Formula & Space group & System & Method & Remark & Formation energy [eV] \\
\hline
ZrTi4Se10 & P-3m1 & neutral Se interstitial, 45-atom supercell, elemental reference states & DFT-LDA & doubtful: it includes the strain energy of another functional's geometry & 1.07 \\
HfTaNi6 & P-6m2 & neutral Ni vacancy (site 2 of 2), 24-atom cell, from the pure elements & r2SCAN-L & doubtful: it includes the strain energy of another functional's geometry & 1.68 \\
W2RuCuAl4 & Pmm2 & neutral Cu monovacancy, 32-atom supercell, elemental reference states & DFT (PBEsol) & - & 1.31 \\
AgCd2GaS2Se2 & Pm & neutral S monovacancy (next to 2 Cd and 2 Ga), 32-atom supercell, elemental reference states & hybrid DFT (HSE06) & doubtful: it includes the strain energy of another functional's geometry & 3.63 \\
Ti3Ni4As4 & I-42m & neutral Ti monovacancy (site 2 of 2), 33-atom supercell, elemental reference states & DFT (r2SCAN) & - & 3.73 \\
Cs2OsO2F4 & C2/m & neutral F interstitial, 36-atom supercell, elemental reference states & DFT (r2SCAN) & doubtful & -0.54 \\
Ti3Nb2Al2 & R-3m & neutral Nb vacancy, 28-atom cell, from the pure elements & hybrid DFT (HSE06) & doubtful: it includes the strain energy of another functional's geometry & 2.13 \\
MgAg2AsS4 & I-4 & neutral Mg monovacancy, 32-atom supercell, elemental reference states & DFT-LDA & doubtful: it includes the strain energy of another functional's geometry & 3.41 \\
Mg3Y3CuGe2 & P-62m & neutral antisite Cu on the Y sublattice, 27-atom supercell, elemental reference states & DFT (r2SCAN) & - & 2.93 \\
CaAg2Zn2 & I4/mmm & neutral Zn vacancy, 25-atom cell, from the pure elements & DFT-LDA & doubtful: it includes the strain energy of another functional's geometry & 1.10 \\
Ta2RuSi2 & C2/m & neutral Ta monovacancy, 30-atom supercell, elemental reference states & optB86b-vdW & doubtful: it includes the strain energy of another functional's geometry & 2.61 \\
Sr2AgSn5 & I4mm & neutral interstitial H, 32-atom supercell, elemental reference states & hybrid DFT (HSE06) & doubtful: it includes the strain energy of another functional's geometry & 0.17 \\
Y3Sc3In2N8 & P2/m & neutral N monovacancy (next to 1 In, 2 Sc and 3 Y), 32-atom supercell, elemental reference states & PET-OMat-S (machine-learned potential) & - & 2.94 \\
MgCdIn4O8 & C2/m & neutral O interstitial, 28-atom supercell, elemental reference states & hybrid DFT (HSE06) & doubtful: it includes the strain energy of another functional's geometry & 1.64 \\
rhombohedral double perovskite Ba2BiTaO6 & - & neutral Bi monovacancy, 40-atom supercell, elemental reference states & DFT (PBEsol) & doubtful: the k-mesh, or the interpolation on it, may be too coarse & 4.41 \\
UNi2Al3 & Cmmm & neutral antisite Ni on the U sublattice, 36-atom supercell, elemental reference states & SevenNet-0 (machine-learned potential) & - & 1.19 \\